Computed values

compound & symmetry & system & theory & result \\
\hline
Ge1 Li2 O6 W1 & R3̄ & under biaxial strain of +3.6% in the (101̄0) plane, other dimensions fixed & DFT-PBE & strain-induced change in total energy 28.18 meV per atom; average in-plane stress (σ_xx + σ_yy)/2 (tensile > 0) 12.51 GPa \\
high quartz (silica) & - & +3% uniaxial strain parallel to [0001] & Tersoff (force field) & strain-induced change in total energy 2.971 meV per atom; uniaxial stress σ (positive in tension) 2.286 GPa \\
demicheleite-(Cl) (bismuth sulfochloride) & Pnma & +3% uniaxial strain parallel to [001] & PBE+D3(BJ) & strain-induced change in total energy 0.670 meV per atom; uniaxial stress σ (positive in tension) 0.298 GPa \\
wurtzite zinc telluride & - & biaxially strained by +1.6% in the (0001) plane & bond-order (force field) & strain-induced change in total energy 4.089 meV per atom; average in-plane stress (σ_xx + σ_yy)/2 (tensile > 0) 1.446 GPa \\